First-principles data

Calculations on Zr2VGe6 (No. 21) with r2SCAN+SOC yield a formation energy of -0.36 eV per atom.
Calculations on CaAgTeF (No. 129) with PBEsol yield a formation energy of -1.87 eV per atom.
With MACE-MPA-0 (machine-learned potential), we obtain for SrGaAlSe4 (No. 125) a formation energy of -1.17 eV per atom.
Calculations on TiFeB2 (No. 14) with PBEsol yield a formation energy of -0.62 eV per atom.
Calculations on CoAu3C6N6 (No. 162) with PBEsol (remark: doubtful: two programs disagree under PBEsol) yield a formation energy of 0.46 eV per atom.
With HSE06, we obtain for KRhSe2 (No. 166) a formation energy of -0.93 eV per atom.
With optB88-vdW, we obtain for Pd4NiCuSn2 (No. 47) (remark: doubtful: it includes the strain energy of another functional's geometry) a formation energy of -0.34 eV per atom.
With MACE-MPA-0 (machine-learned potential), we obtain for RbK4CuAs2 (No. 166) a formation energy of -0.33 eV per atom.
Calculations on K2CrAs2O8 (No. 32) with PBE+U yield a formation energy of -1.92 eV per atom.
With SevenNet-l3i5+D3(BJ) (machine-learned potential), we obtain for ScSF (Pmmn) a formation energy of -2.80 eV per atom.
With PET-OMAD-S (machine-learned potential), we obtain for ZrTa3Pt2Ge4 (P1) (P1 order with 50% unlike pairs) a formation energy of -0.48 eV per atom.
Calculations on ordered Mg0.75Hg0.25S (No. 25) with PBEsol yield a formation energy of -1.10 eV per atom.
Calculations on CuFeNi4 (No. 47) with PBEsol yield a formation energy of 0.00 eV per atom.
With HSE06, we obtain for Mg2SiGeP2As2 (No. 1) (P1 ordering, 58% unlike pairs) a formation energy of -0.41 eV per atom.
With r2SCAN, we obtain for YSc2GaN4 (No. 8) a formation energy of -1.58 eV per atom.
Calculations on Sr2Pd3MgBi4 (No. 115) with r2SCAN+rVV10 (remark: doubtful: it includes the strain energy of another functional's geometry) yield a formation energy of -0.63 eV per atom.